{"formula": "gaseous MnO2F⁺", "case": "quartet, rearranged, cation of: fluorodioxomanganese", "xc": "ωB97X-D3(BJ)", "closest Mn-O distance [Å]": 2.204, "internuclear separation R(Mn–F) [Å]": 1.735}
{"formula": "monoclinic HfO2", "sg": "P21/c", "case": "N on O's site next to Sr on Hf's site, charge +2, at a 3-fold site of O, C1 symmetry, local vibrational mode: the 2nd highest of 2", "xc": "r2SCAN", "fraction of the mode's kinetic energy localized on the defect's N atom": 0.58, "fraction of the mode's kinetic energy on one O atom 1.40 Å from the defect N atom": 0.19, "fraction of the mode's kinetic energy on one O atom 1.34 Å from the defect N atom": 0.15}
{"formula": "H/Si(001)-(2×1) with one subsurface C atom under the active site", "case": "reaction Si2H6(g) + H* → SiH3* + SiH4(g) (exchange with a surface group; the molecule's Si atom gives one of its own H atoms to the leaving group, and takes the surface's) at a surface Si atom, 2.36 nm² supercell", "xc": "ωB97M-V//r2SCAN+rVV10 with a CCSD(T) cluster correction", "remark": "not checked against measurements", "activation barrier from the adsorbed state [eV]": 2.10, "apparent barrier referenced to separated reactants [eV]": 1.67, "activation energy of the reverse reaction starting from the adsorbed products [eV]": 2.10, "ΔE‡_overall, largest rise from any state to a subsequent one, desorption step included [eV]": 2.10}
{"formula": "adsorbate-free W(110)", "case": "Si atom (in SiH; bonded to H, and to 4 W of the surface) of reacted SiH2Cl2 (split into SiH2 (on W) and 2 × Cl (on W)), surface concentration Γ = 0.88 nm⁻²", "xc": "PBEsol ΔSCF on r2SCAN+rVV10 geometries", "remark": "its lab check passed, but had no case like this; other products may be lower", "Si 2p3/2 binding energy (referenced to the Fermi level, calibrated to one measured line) [eV]": 99.51}
{"formula": "amorphous In-Ga-Zn-O (In:Ga:Zn = 5:1:3)", "case": "Zn atom (bonded to 3 O; to 4 O without the defect; 2.25 Å from the defect) at an O vacancy (charge 0; the missing O was bonded to 3 In; nearest metals In at 2.0 Å, Zn at 2.2 Å, In at 2.4 Å, In at 2.5 Å and In at 2.9 Å)", "xc": "r2SCAN", "remark": "not checked against measurements; a learned potential made the glass; the structure isn't a minimum in HSE06; it may ionize in a larger cell; with the core hole its sign may differ", "initial-state Zn 1s core-level binding energy shift relative to the Zn average in the defect-free film [eV]": 0.69, "Zn 1s binding energy shift without final-state effects, relative to the same atom in the absence of the defect [eV]": 0.63}
{"formula": "one Cl atom on free-standing graphene with a six-atom hole (one ring) whose 6 rim atoms each carry one H", "xc": "r2SCAN+rVV10", "remark": "not checked against measurements; roughly relaxed, and needn't be a minimum or a saddle", "energy relative to the free atom (held at the neck of the widest channel) [eV]": 0.61}
{"formula": "AlMe2Cl adsorbed on amorphous SiO2 with 2.1 OSiMe3 and 2.1 OH per nm²", "case": "coverage 0.69 per nm², intact", "xc": "RPA+rSE@PBEsol//r2SCAN+rVV10", "remark": "not checked against measurements; distant slab atoms move, so it may depend on the cell's size; one small patch, and a learned potential made the glass; counts from the monomer, though the vapour can be largely dimers; the surface is metastable, as it has a lower form", "energy of adsorption, negative when adsorption is favorable [eV]": -1.31}
{"formula": "Al(CH3)F2 on Rh(211)", "xc": "r2SCAN+rVV10//rev-vdW-DF2", "remark": "the same calculation in rev-vdW-DF2 missed its lab check on binding energies; some starts fell apart, so it may be short-lived; the slab's lower magnetic state isn't used", "ΔG of adsorption at 200 °C and a pressure of 10 Pa, harmonic adsorbate model [eV]": -1.02, "ΔG of adsorption at 300 °C and a pressure of 10 Pa, harmonic adsorbate model [eV]": -0.77, "ΔG of adsorption at 400 °C and a pressure of 10 Pa, harmonic adsorbate model [eV]": -0.52}
{"formula": "surface reaction cyclo[CH(SiI)CHCHCHCH]* → (C5H5)* + SiI* over the Si-terminated (111) plane of NiSi2", "xc": "rev-vdW-DF2", "Si-C bond length in the transition state (breaking bond) [Å]": 2.39, "ν_imag of the transition state (magnitude, slab frozen) [cm^-1]": 58, "net adsorbate charge at the transition state from Bader analysis [e]": -0.47, "ZPE correction to Ea,fwd [eV]": -0.03}
{"formula": "cassiterite (SnO2)", "case": "In_i center, at the energy minimum of the migration path", "xc": "r2SCAN", "remark": "a rival form or path lies close; not checked against measurements", "relaxation volume (charge state +3, electron reservoir at the VBM) [Å^3]": 17.3, "V_rel (q = +3, EF = CBM) [Å^3]": 43.0}
{"formula": "wurtzite GaN with Zn on 8.33% of the cation sites and Ti on 8.33% of the cation sites", "case": "(0001) film at 0% biaxial strain, one quasi-random Ga40Zn4Ti4N48 cell", "xc": "PBEsol", "remark": "not checked against measurements", "piezoelectrically stiffened longitudinal sound velocity along the c axis [km s⁻¹]": 7.64}
{"formula": "a-Al2O3 (7.2 OH/nm²)", "case": "reaction W(CO)6 → W(CO)5* + CO, surface cell area 1.11 nm²", "xc": "r2SCAN+rVV10", "remark": "not checked against measurements; one patch of a glass that a learned potential made; other bonds change too; the slab has a lower form", "final-state energy with products adsorbed, relative to reactants at infinite separation [eV]": -0.11, "energy of the separated products relative to the separated reactants [eV]": 0.13, "energy of desorption of the volatile product [eV]": 0.25}